First-principles data

Crystal, Symmetry, System, Theory, Remark, Result
Eu2AgAuAs2, P-6m2, +1% uniaxial strain along [1-100], MACE-MPA-0 (machine-learned potential), -, elastic strain energy 0.558 meV atom⁻¹; longitudinal stress in uniaxial tension (+) or compression (−) 0.733 GPa
lead sulphide (PbS), Amm2, +1% biaxial strain in the (001) plane, GGA-PBEsol, -, elastic strain energy 0.491 meV atom⁻¹; direction-averaged in-plane stress σ_ip (positive for tension) 0.316 GPa
NiAu8, I4/mmm, +1% uniaxial strain along [100], EAM (force field), -, elastic strain energy 0.448 meV atom⁻¹; longitudinal stress in uniaxial tension (+) or compression (−) 0.857 GPa
L12 Co3V, -, +3% biaxial strain in the (111) plane, PET-MAD-S 1.6 (machine-learned potential), -, elastic strain energy 29.51 meV atom⁻¹; direction-averaged in-plane stress σ_ip (positive for tension) 14.12 GPa
AlAs4BGa6N4, P1, "+3% biaxial strain in the (001) plane, other dimensions held", GGA-PBEsol, -, elastic strain energy 20.23 meV atom⁻¹; direction-averaged in-plane stress σ_ip (positive for tension) 6.465 GPa
hcp Ru, P63/mmc, -1.5% uniaxial strain along [11-20], GFN1-xTB (tight binding), -, elastic strain energy 3.827 meV atom⁻¹; longitudinal stress in uniaxial tension (+) or compression (−) -6.058 GPa
Fe-Ga-Tl compound Fe6GaTl, P4/mmm, +1.5% biaxial strain in the (001) plane, LDA, -, elastic strain energy 2.192 meV atom⁻¹; direction-averaged in-plane stress σ_ip (positive for tension) 1.879 GPa
W2Co3Ni3, R32, "+2.25% biaxial strain in the (0001) plane, other dimensions held", MACE-MPA-0 (machine-learned potential), -, elastic strain energy 22.13 meV atom⁻¹; direction-averaged in-plane stress σ_ip (positive for tension) 12.37 GPa
stannite CdCu2SnTe4, -, -1.2% biaxial strain in the (110) plane, GGA-PBEsol, -, elastic strain energy 2.455 meV atom⁻¹; direction-averaged in-plane stress σ_ip (positive for tension) -1.045 GPa
rock-salt BaS, Fm-3m, +0.8% biaxial strain in the (111) plane, mBEEF, -, elastic strain energy 0.808 meV atom⁻¹; direction-averaged in-plane stress σ_ip (positive for tension) 0.587 GPa
shandite-type In2Ni3Se2, -, +2% biaxial strain in the (0001) plane, MACE-MPA-0 (machine-learned potential), -, elastic strain energy 4.554 meV atom⁻¹; direction-averaged in-plane stress σ_ip (positive for tension) 1.979 GPa
W-Al compound WAl8, I4/mmm, "+2% biaxial strain in the (001) plane, other dimensions held", EAM (force field), doubtful: it relaxed to a cell whose proportions differ from the given one's by over 8%, elastic strain energy 5.266 meV atom⁻¹; direction-averaged in-plane stress σ_ip (positive for tension) 2.348 GPa
Zr2Ti3Ge4 (zirconium titanium germanide), P2_1/c, +2.4% biaxial strain in the (001) plane, PET-OMat-S (machine-learned potential), -, elastic strain energy 16.22 meV atom⁻¹; direction-averaged in-plane stress σ_ip (positive for tension) 6.013 GPa
Al4CO4, Cmc21, +2% biaxial strain in the (001) plane, GGA-PBEsol, doubtful: two programs disagree under PBEsol, elastic strain energy 7.058 meV atom⁻¹
SrPdBr6 (strontium palladium bromide), R-3, +1% uniaxial strain along [1-100], LDA, -, elastic strain energy 0.189 meV atom⁻¹; longitudinal stress in uniaxial tension (+) or compression (−) 0.218 GPa
rock-salt barium monoxide, -, +3% shear strain between [001] and [110], LDA, -, elastic strain energy 2.119 meV atom⁻¹; shear component of the stress tensor 1.113 GPa
ZnO, P3m1, +2.4% uniaxial strain along [11-20], PET-MAD-S 1.6 (machine-learned potential), -, elastic strain energy 2.406 meV atom⁻¹; longitudinal stress in uniaxial tension (+) or compression (−) 2.646 GPa
α-strontium metasilicate, C2/c, +2.4% uniaxial strain along [010], rigid-ion Morse (force field), -, elastic strain energy 1.237 meV atom⁻¹; longitudinal stress in uniaxial tension (+) or compression (−) 1.072 GPa
TiRu6Si5, Cmmm, "+1% uniaxial strain along [010], other dimensions held", MACE-MPA-0 (machine-learned potential), -, elastic strain energy 1.817 meV atom⁻¹; longitudinal stress in uniaxial tension (+) or compression (−) 4.454 GPa
Zr2Ti2Ru3N7 (zirconium titanium ruthenium nitride), R3m, "-1.5% biaxial strain in the (0001) plane, other dimensions held", PET-MAD-S 1.6 (machine-learned potential), -, elastic strain energy 9.548 meV atom⁻¹; direction-averaged in-plane stress σ_ip (positive for tension) -10.36 GPa
Ge3PbSi4Y6, P1, "-4.5% biaxial strain in the (001) plane, other dimensions held", MACE-MPA-0 (machine-learned potential), -, elastic strain energy 59.45 meV atom⁻¹; direction-averaged in-plane stress σ_ip (positive for tension) -10.47 GPa
Nb5Mn, P4/mmm, -1% uniaxial strain along [100], PET-OMat-S (machine-learned potential), -, elastic strain energy 0.912 meV atom⁻¹; longitudinal stress in uniaxial tension (+) or compression (−) -1.747 GPa
Sc2NbB6 (scandium niobium boride), P6/mmm, +3.6% shear strain between [11-20] and [1-100], PET-OMAD-S (machine-learned potential), -, elastic strain energy 9.177 meV atom⁻¹; shear component of the stress tensor 8.699 GPa
Sc2GaSb (scandium gallium antimonide), Cmcm, -2.4% uniaxial strain along [001], CHGNet 0.3.0 (machine-learned potential), -, elastic strain energy 0.949 meV atom⁻¹; longitudinal stress in uniaxial tension (+) or compression (−) -0.514 GPa